DFT results

CaC6 (space group Pm-3m), constrained to the CaB6 lattice
functional: r²SCAN
DOS near EF (about ±0.2 eV): 0.380 states/eV per atom

Pd2MnO4 (space group I4_1/amd)
functional: PBE+U
total magnetic moment per atom: 0.45 μB per atom

RbYCr2O6 (space group P4/mmm), -3.6% uniaxial deformation along [100]
functional: RPBE
total magnetic moment per atom: 0.40 μB per atom

Bi7AsSe4 (space group P3m1)
functional: PBE+D3(BJ)
cell length a: 4.112 Å
lattice constant c: 23.87 Å
density ρ: 8.808 g/cm3
average nearest-neighbor distance: 2.974 Å
shortest bond length from Se to its first coordination sphere: 2.918 Å
distance from selenium to the furthest atom in its first coordination sphere: 3.229 Å

magnesium hafnate (space group P4mm)
functional: r²SCAN
remark: doubtful
lattice constant c: 4.383 Å

Zr4ZnAlC2 (space group P-6m2)
functional: PBE
DOS near EF (about ±0.2 eV): 0.654 states/eV per atom

ordered ZnS0.5Se0.5 (space group R3m)
functional: LDA
V/N: 20.2 Å^3/atom

ordered Ta0.25Nb0.75P (space group C2), +1.5% biaxial strain parallel to (010)
functional: PBEsol
V/N: 15.8 Å^3/atom

Mn3FeSi4 (space group R3), uniaxially strained by +2% along [0001], zero transverse strain
functional: PBE
DOS near EF (about ±0.2 eV): 0.734 states/eV per atom
spin polarization P close to the Fermi level: -53.15 %
maximum site-projected spin moment: 0.908 μB
uniaxial stress σ (positive in tension): 7.420 GPa

Zn3InAlO6 (space group R3m), -0.5% biaxial strain in the (0001) plane
functional: PET-OMat-S (machine-learned potential)
V/N: 11.9 Å^3/atom

SnSi5 (space group P-3m1)
functional: PBEsol
lowest optical phonon frequency at Γ (imaginary shown as negative): 41.24 1/cm

BaCaAsI (space group Pmm2)
functional: PBE
remark: doubtful
reciprocal of the direction-averaged inverse hole effective mass: 1.086 m0

BaAl2SnO6 (space group R32), at 5 GPa
functional: HSE06@PBE
computed band-gap energy: 1.70 eV

Fe3Co2Ni (space group P4/mmm), +2% uniaxial deformation along [001]
functional: EAM (force field)
V/N: 11.4 Å^3/atom

IrCS4 (space group P21/c), +0.75% uniaxial strain along [100]
functional: PBEsol
DOS near EF (about ±0.4 eV): 0.138 states/eV per atom
elastic strain energy: 0.359 meV per atom
uniaxial stress σ (positive in tension): 0.983 GPa

cubic perovskite strontium zirconate, at 1.5 GPa
functional: GW (G₀W₀@PBE)
computed band-gap energy: 4.98 eV

PtNi3Ti2Si2 (space group Pm), uniaxially strained by +2.4% along [001], zero transverse strain
functional: PBE
average nearest-neighbor distance: 2.459 Å
shortest bond length from Pt to its first coordination sphere: 2.457 Å
distance from platinum to the furthest atom in its first coordination sphere: 2.983 Å

Mg6ZnS7 (space group R-3m)
functional: MACE-MPA-0 (machine-learned potential)
V/N: 17.6 Å^3/atom

KLiO (space group I4/mmm)
functional: LDA
remark: doubtful
reciprocal of the direction-averaged inverse hole effective mass: 3.606 m0

GaAlAs2 (space group P-4m2), on the lattice of GaAlP2
functional: PET-OMAD-S+D3(BJ) (machine-learned potential)
arithmetic mean of the Voigt and Reuss shear moduli: 35.27 GPa
Hill Young's modulus EH: 96.34 GPa
second-order elastic constant C11: 178.3 GPa
second-order elastic constant C12: 75.19 GPa
second-order elastic constant C13: 105.5 GPa
second-order elastic constant C33: 147.1 GPa

calcite-type scandium borate (space group R-3c), +3.6% biaxial strain parallel to (0001)
functional: PBE
elastic strain energy: 26.51 meV per atom
mean in-plane normal stress in the tension-positive convention: 11.48 GPa

PtPb4 (space group P4/nbm), -0.75% biaxial strain in the (100) plane
functional: PBEsol
DOS near EF (about ±0.2 eV): 0.493 states/eV per atom
elastic strain energy: 0.685 meV per atom
mean in-plane normal stress in the tension-positive convention: -0.530 GPa

ordered Ge1.5Sn1.5N4 (space group R-3m), +2% (11-20) biaxial strain, out-of-plane dimension fixed
functional: rSCAN
computed minimum vertical band gap: 0.580 eV

YScV2Si4S4 (space group I4mm), +0.8% biaxial strain in the (001) plane
functional: r²SCAN
strain perpendicular to the (001) plane: -0.505 %